clean, OH-free siloxane surface of α-quartz SiO<sub>2</sub>(0001), reaction MeOH → OMe* + H* (dissociative adsorption), 1.44 nm² cell by r2SCAN+rVV10 (remark: the saddle covers only part of the step; the saddle may be that of another motion; charges from the smooth valence density) -> total Bader charge of the atoms that came from the gas (at the transition state) -0.09 e
OH/NH-terminated β-Si<sub>3</sub>N<sub>4</sub>(0001) (6.0 OH/nm², 6.0 NH/nm²), etch step (*N)2SiF2 + H2O(g) → (*N)SiF2(OH) + *NH (H2O breaking the Si-N back bond; once the site has reacted with 1 HF; the site also has a dative bond to *NH2), 1.50 nm² cell by r2SCAN+rVV10 (remark: the surface is metastable, as it has a lower form; charges from the smooth valence density) -> total Bader charge of the atoms that came from the gas (with the products adsorbed) -0.30 e